Calculations on the etch step ClF3(g) → ClF (near the surface, with no covalent bond to it) + 2 F (together on the site's own Si), with the surface's Si-Si (the named bond) parted (the first reaction of ClF3 near the Si-Si back bond of (*Si)3SiF) on Si(111) with one F bonded to every outermost Si atom (periodic surface cell, 1.15 nm² in area) with RPBE//r2SCAN+rVV10 (remark: not checked against measurements) yield an initial-state adsorption energy E_ads (negative values indicate binding) of 0.44 eV and a ΔE from the separated reactants to the product of -3.20 eV.
With r2SCAN+rVV10, we obtain for the reaction O-SiH3* + H2O2 → O-SiH2(OH)* + H2O (oxidant's insertion; following O-H* + SiH3(NiPr2) → O-SiH3* + HNiPr2; the grafted Si is bonded to one O of the surface) on SiO2(101) surface (α-cristobalite) bearing 4.9 OH/nm² as single silanols (slab model with a 1.63 nm² lateral cell) (remark: not checked against measurements) a binding energy before reaction (negative if bound) of -0.70 eV, a reaction energy from separated reactants to separated products of -5.05 eV, an energy of the adsorbed products relative to the separated reactants, before desorption of -5.51 eV and a desorption energy E_des (gaseous product) of 0.46 eV.
With HSE06-D3(BJ)//r2SCAN+rVV10, we obtain for the reaction N-H* + SiH3(NSi2H6) → N-SiH2(NSi2H6)* + H2 (first ligand exchange) on β-Si3N4(0001) surface with 6.0 NH2/nm² and 6.0 NH/nm² (slab model with a 1.50 nm² lateral cell) (remark: not checked against measurements) a binding energy before reaction (negative if bound) of -0.60 eV, a reaction energy from separated reactants to separated products of -0.91 eV, an energy of the separated products relative to the separated reactants, at the best site found of -1.08 eV and an energy of the adsorbed products relative to the separated reactants, before desorption of -0.85 eV.
With r2SCAN+rVV10, we obtain for the etch step (*Si)SiF3 + HF(g) → *SiH + SiF4(g) (HF breaking the last Si-Si back bond; once the site has reacted with 2 HF) on Si0.5Ge0.5(100) (2×1) reconstruction with one H on each atom of the dimers (Si site with initial bonds d(Si–F) = 1.58, 1.59 and 1.59 Å, d(Si–Si) = 2.33 Å, A_cell = 1.22 nm²) (remark: not checked against measurements; one random arrangement of the alloy) an initial-state adsorption energy E_ads (negative values indicate binding) of -0.31 eV, a reaction energy from the separated reactants to the separated products of -1.52 eV, a ΔE from separated reactants to adsorbed products, prior to desorption of -1.81 eV and a desorption energy of the product molecule of 0.29 eV.
Calculations on the reaction SiHCl(g) → SiHCl* (addition to dangling bonds; the Si atom bridges the two sites) at two neighbouring atoms of a step's edge (bare Si and bare Si) on otherwise H-terminated 4H-SiC(000-1) with bilayer steps (slab model with a 2.62 nm² lateral cell) with rev-vdW-DF2//r2SCAN+rVV10 (remark: not checked against measurements; a structure isn't fully relaxed; its electronic state is in doubt; one of the step's bonds has already formed) yield a binding energy before reaction (negative if bound) of -3.27 eV.
With HSE06-D3(BJ)//r2SCAN+rVV10 with a CCSD(T) cluster correction, we obtain for the etch step (*Ge)3GeCl + MeOH(g) → (*Ge)3Ge(OCH3) + HCl(g) (MeOH replacing Cl) on chlorine-terminated germanium (111) with one Ge-Cl bond per top-layer atom (simulation box with 1.25 nm² in-plane area) (remark: not checked against measurements) a binding energy of the reactant to the surface (negative if bound) of -0.19 eV, a reaction energy from separated reactants to separated products of 0.40 eV, a reaction energy before product desorption (relative to isolated reactants) of 0.22 eV and a desorption energy E_des of the volatile product of 0.18 eV.
Calculations on the etch step CF4(g) → CF3 (on 1 Ni) + F (on 1 Si) (CF4 breaking its C-F bond) on bare NiSi(010), in the setting Pnma, whose b is the shortest axis (1.13 nm² cell) with r2SCAN+rVV10 (remark: not checked against measurements; the surface is metastable, as it has a lower form) yield an initial-state adsorption energy E_ads (negative values indicate binding) of -0.19 eV and a ΔE from the separated reactants to the product of -1.77 eV.